crystal; functional; remark; result
Fm-3m Au (111) contact on Ibam SiSe2 (100), lattice match 2; r²SCAN+rVV10 with HSE06 band edges; this method failed a lab check: a barrier's change between two metals on one substrate; "Φ_Bn 0.834 eV; Φ_Bp 1.82 eV"
film of Pm-3m ThRh3 (110) on P63/mmc SrCuAs (10-12); r²SCAN+rVV10; this method failed a lab check: work of separation; ideal work of separation 2.72 J/m²
Fm-3m Pb (111) contact on P63/mmc MoS2 (0001); r²SCAN+rVV10 with HSE06 band edges; this method failed a lab check: a barrier's change between two metals on one substrate; "Φ_Bn 0.346 eV; Φ_Bp 1.10 eV"
film of P42/mnm GeO2 (100) on P4/nmm LaOBr (001); r²SCAN+rVV10; -; "ideal work of separation 0.207 J/m²; shortest nearest-neighbor distance across the interface 3.14 angstrom; interface dipole potential 0.191 eV"
R-3m CaCN2 (01-12) with a Fddd Sc2Se3 (001) overlayer; r²SCAN+rVV10 with HSE06 band edges; -; "valence band offset (Sc2Se3 relative to CaCN2) 2.01 eV; conduction band offset (Sc2Se3 relative to CaCN2) -1.59 eV"
P63/mcm Zr5Si3(10-10) on P4/nmm LaOCl(001); r²SCAN+rVV10; -; "shortest nearest-neighbor distance across the interface 2.61 angstrom; interface dipole potential 0.385 eV"
Pnma YScO3 (100) with a P31c Si3N4 (10-10) overlayer, lattice match 2; r²SCAN+rVV10 with HSE06 band edges; -; "valence band offset (Si3N4 relative to YScO3) 1.71 eV; conduction band offset (Si3N4 relative to YScO3) 1.55 eV"
vertical CdBr2/SnSe2 heterostructure of monolayers; r²SCAN+rVV10 with HSE06 band edges; this method failed a lab check: barrier for holes; valence band offset (SnSe2 relative to CdBr2) 1.41 eV